Computed values

Task: estimate the r2SCAN result for TiNiCu intermetallic (space group I4mm).
Answer: G-modulus 67 GPa and tensile modulus 178 GPa

Q: What does r2SCAN+rVV10 give for the zirconium niobium selenide ZrNbSe₄ (space group P2/m)?
A: The G-modulus is 28 GPa and the tensile modulus is 68 GPa.

Task: estimate the r2SCAN result for zirconium digermanide (space group Cmcm).
Answer: G-modulus 80 GPa and tensile modulus 194 GPa

Task: estimate the r2SCAN result for the lithium yttrium aluminum oxide LiY₂AlO (space group P4/mmm).
Answer: G-modulus 60 GPa and tensile modulus 144 GPa

Task: estimate the r2SCAN result for La₂C₂Te (space group C2/c).
Answer: G-modulus 28 GPa and tensile modulus 74 GPa

Q: What does r2SCAN+rVV10 give for ordered Na₀.₂₅Li₀.₇₅NH₂ (space group I4̄)?
A: The G-modulus is 10 GPa and the tensile modulus is 26 GPa.

Q: What does r2SCAN give for Hf4CN3 (space group R-3m)?
A: The G-modulus is 180 GPa and the tensile modulus is 443 GPa.

Task: estimate the PBEsol result for ordered TiIn₀.₈Al₀.₂ (space group P4/mmm).
Answer: G-modulus 61 GPa and tensile modulus 155 GPa

Q: What does r2SCAN+rVV10 give for antimony(III) oxide (space group Fd3̄m)?
A: The G-modulus is 18 GPa and the tensile modulus is 44 GPa.

Task: estimate the r2SCAN+U result for ferrous titanate (space group P1̄).
Answer: G-modulus 67 GPa and tensile modulus 178 GPa

Q: What does r2SCAN give for the yttrium nickel germanide Y₂NiGe (space group P2₁/m)?
A: The G-modulus is 44 GPa and the tensile modulus is 113 GPa.

Task: estimate the PBEsol result for the zirconium sulfide Zr₂S (space group Pnnm).
Answer: G-modulus 75 GPa and tensile modulus 191 GPa